DFT results

Within optB88-vdW, zirconium monosilicide (ZrSi) [Cmmm, no. 65] is found to have a density of states within about 0.2 eV of the Fermi energy of 0.474 states/eV per atom and a ⟨v_F⟩ of 4.394 10⁵ m/s. SrCd [Pm-3m, no. 221] was studied in DFT-PBE, where its density of states within about 0.2 eV of the Fermi energy equals 0.750 states/eV per atom, its ⟨v_F⟩ equals 5.530 10⁵ m/s, its directionally averaged bare plasma frequency equals 4.777 eV and its mean ρ_0 × λ over crystal directions equals 14.88 10⁻¹⁶ Ω m². Ru3Rh [P-6m2] was studied in DFT-PBE, where its density of states within about 0.2 eV of the Fermi energy equals 0.887 states/eV per atom and its ⟨v_F⟩ equals 5.184 10⁵ m/s. Within DFT-PBE, KFe2As2 [I4/mmm, no. 139] (uniaxially strained by +1% along [100]) is found to have a density of states within about 0.2 eV of the Fermi energy of 0.825 states/eV per atom, a spin polarization near the Fermi level of -65.80 % and a largest atomic spin magnetic moment of 0.844 μB. An atomically thin sheet of Cu2Sb2Se5 (under an in-plane biaxial strain of -2%) was studied in WC, where its density of states within about 0.2 eV of the Fermi energy equals 0.587 states/eV per atom. MnCo2Ni [P4mm, no. 99] was studied in WC, where its density of states within about 0.2 eV of the Fermi energy equals 1.480 states/eV per atom, its ⟨v_F⟩ equals 2.012 10⁵ m/s, its spin polarization near the Fermi level equals 5.65 % and its largest atomic spin magnetic moment equals 1.686 μB. GaBAsSb [Pmm2, no. 25] was studied in DFT-r2SCAN (remark: doubtful), where its density of states within about 0.2 eV of the Fermi energy equals 0.032 states/eV per atom. Within PBE+D3(BJ), copper gallium oxide (CuGaO2) [R3m, no. 160] is found to have a density of states within about 0.2 eV of the Fermi energy of 0.380 states/eV per atom and a ⟨v_F⟩ of 1.703 10⁵ m/s.